Simulation summary

CoZnCsF6 [Imma] by PBEsol+DMFT at 600 K, paramagnetic -> largest instantaneous local magnetic moment along one axis from DMFT 3.83 Bohr magnetons, largest long-time local moment (z component, paramagnetic DMFT) 3.8 Bohr magnetons, PM-phase electronic gap within DMFT 3.9 eV
Zn4Mn4LiGe4 [Imm2] by r²SCAN -> D_calc 6.44 g/cm^3, crystal binding energy relative to isolated atoms 2.84 eV atom⁻¹, density of states at the Fermi level 0.322 per eV per atom
LiBaAlF6 [P-31c] by r²SCAN -> magnetic moment 0.0 Bohr magnetons per atom
PbF2 [Fddd] by GGA-PBE -> E_form -2.2 eV atom⁻¹ [observed: PbF2 (phase not stated): formation enthalpy = -664 kJ/mol (298 K)]